DFT results

Within WC, ordered Si0.5Sn0.5 (space group P-6m2) (+2% (0001) biaxial strain) is found to have an atomic volume of 28 Å3/atom.